{"compound": "monoanion [Sb(H3SiO4)(OH)5]⁻ in water solution", "system": "octahedral, singlet, ligand bound by 1 O, protonated at O ×3; ligand, in any protonation state: silicate", "method": "B3LYP-D4/C-PCM with no outer waters", "bond length from Sb to the ligand's O [Å]": 2.023, "shortest bond length from Sb to hydroxide [Å]": 2.002, "longest bond length from Sb to hydroxide [Å]": 2.030}